Computed values

formula & case & functional & remark & log10 of the rate constant (s⁻¹) from the adsorbed state at 150 °C & log10 of the rate constant (s⁻¹) from the adsorbed state at 250 °C & log10 of the rate constant (s⁻¹) from the adsorbed state at 350 °C \\
\hline
AlN(0001) with F at three quarters of a monolayer relative to the top Al layer & ligand transfer F* + Hacac → acac* + HF, which hands acac to a top Al atom (originally bonded to 3 N and 3 F), simulation cell with a 1.33 nm² cross-section parallel to the surface & transition-state theory on HSE06-D3(BJ)//r²SCAN+rVV10 & r2SCAN+rVV10 missed its lab check on barriers; a bond has opened before the start, over an unknown barrier; the barrier may be largely the molecule's release from another site; the polar slab has an unscreened field; the products lie above the transition state & 7.3 & 8.4 & 9.1 \\